First-principles data

* Ba2AgGa7(112) surface (P-4m2, No. 115): r²SCAN work function 3.5 eV
* Pd5PbSb(112) surface (P4/mmm, No. 123): r²SCAN work function 4.6 eV
* CaCu3Ir4O12(100) surface (Im-3, No. 204): r²SCAN work function 6.4 eV
* TiTaN (P2/m), (101) surface: r²SCAN work function 3.5 eV
* YRh2Si(10-12) surface (P6_3/mmc, No. 194): r²SCAN+rVV10 work function 3.8 eV
* MoPd2 (Immm), (110) surface: r²SCAN work function 4.9 eV
* Ti3Ru (Immm), (112) surface: LDA work function 4.6 eV
* ScSb (Pm-3m), (210) surface: r²SCAN+rVV10 work function 4.1 eV
* Sc4AgIn3(110) surface (P4/mmm, No. 123): r²SCAN work function 3.8 eV
* HoNi2Al5 (Immm), (121) surface, no spin: r²SCAN work function 4.3 eV
* Nb4Au(01-15) surface (R-3m, No. 166): r²SCAN work function 4.3 eV
* Fe3Ga4Si(10-1) surface (P-1, No. 2): r²SCAN work function 4.4 eV
* Ti2Cu(105) surface (I4/mmm, No. 139): r²SCAN work function 4.0 eV
* NaCl-type lanthanum monoxide(311) surface: r²SCAN work function 2.4 eV
* ZrWTc2(331) surface (Fm-3m, No. 225): r²SCAN work function 4.0 eV
* La3MgBi5 (P63/mcm), (0001) surface: PBEsol work function 3.8 eV
* Fe4Ni5(001) surface (I4/mmm, No. 139): r²SCAN work function 4.4 eV
* LaPd2In2(012) surface (P2_1/m, No. 11): r²SCAN work function 3.8 eV
* ordered Hf0.5Zr0.5Os(211) surface (Fm-3m, No. 225): r²SCAN work function 3.5 eV
* Eu11Zn6Sb12(201) surface (C2/m, No. 12): r²SCAN+rVV10 work function 4.0 eV
* OsIn3(111) surface (P4_2/mnm, No. 136): r²SCAN+rVV10 work function 4.2 eV
* ThNi2(10-11) surface (P6/mmm, No. 191), NM calculation: r²SCAN work function 3.3 eV
* ordered YSe0.75S0.25(201) surface (Cmmm, No. 65): r²SCAN work function 2.5 eV
* Cu2HfIn (Fm-3m), (110) surface: r²SCAN work function 4.6 eV
* La3Al4Si6(10-13) surface (P-3m1, No. 164): r²SCAN work function 3.4 eV
* Ag3AuCd(20-1) surface (P2_1/m, No. 11): r²SCAN work function 4.5 eV
* CaZr2Ir2(114) surface (I4/mmm, No. 139): r²SCAN work function 3.3 eV
* Fe8Ga(3-1-21) surface (R-3, No. 148): r²SCAN work function 4.0 eV
* In5Bi3(310) surface (I4/mcm, No. 140): r²SCAN+rVV10 work function 4.2 eV
* MnGa4(110) surface (Im-3m, No. 229): r²SCAN work function 3.9 eV
* Ta4W2Mo3 (P-3m1), (01-13) surface: r²SCAN work function 4.7 eV
* Zr2AlN MAX phase(10-11) surface: r²SCAN+rVV10 work function 3.9 eV